Calculations on Ba₂SnPbO₆ [C2/m, #12] with DFT (r2SCAN) (remark: without LO-TO splitting) yield a top optical phonon of 691 cm-1.
Calculations on AuGeP [P3m1, #156] with PET-OMat-S (machine-learned potential) yield a bulk modulus of 98 GPa.
With DFT (r2SCAN), we obtain for Ba₂Zn₄AlGaGe₂ [Amm2, #38] (keeping the Ba₂Zn₄AlGaSn₂ lattice) (remark: without LO-TO splitting) a top optical phonon of 233 cm-1.
With HSEsol, we obtain for Ti₂MoAl₂ [C2/m, #12] a density of states within about 0.2 eV of the Fermi level of 0.464 states/eV per atom.
Calculations on Ga3Al2AsSb4 [R3m] with DFT (r2SCAN) yield a lattice constant a of 4.290 Å, a lattice constant c of 52.53 Å, a density of 4.909 g/cm³, a mean distance to the nearest neighbour of 2.599 Å, a shortest distance from As to its first shell of neighbours of 2.458 Å and a longest distance from As to its first shell of neighbours of 2.580 Å.
Calculations on CaZn2Cu4 [I4/mmm] with DFT-PBEsol yield a density of states within about 0.2 eV of the Fermi level of 0.351 states/eV per atom, a shear modulus (Hill average) of 36.42 GPa, a Young's modulus (Hill average) of 97.31 GPa, an elastic constant C11 of 146.2 GPa, an elastic constant C12 of 89.68 GPa and an elastic constant C13 of 58.15 GPa.
With Stillinger-Weber (force field), we obtain for Zn₄SSe₂Te [Pmm2, #25] ([100], [010] shear strain component = +1.2%) a lowest optical phonon at the zone centre (negative if imaginary) of 68.86 cm⁻¹.
With DFT (r2SCAN), we obtain for NaLiH₂S₂ [C2, #5] a hole mass (harmonic mean over directions) of 1.540 m_e.
Calculations on Sb₂CrO₂Te₃ [I4/mmm, #139] (keeping the Sb₂CrO₂Se₃ lattice) with DFT-PBEsol (remark: without LO-TO splitting) yield a top optical phonon of 441 cm-1.
With DFT (LDA), we obtain for Ga₂NSb [P-4m2, #115] a volume of 18.2 Å³/atom.
With DFT (r2SCAN), we obtain for monoclinic AlNbO₄ ((001) plane strained biaxially by +2%, remaining dimensions unchanged) (remark: without LO-TO splitting) a top optical phonon of 911 cm-1.
With PET-OMAD-S (machine-learned potential), we obtain for Mg3Pt4Zn [I4/mmm] a bulk modulus of 142 GPa.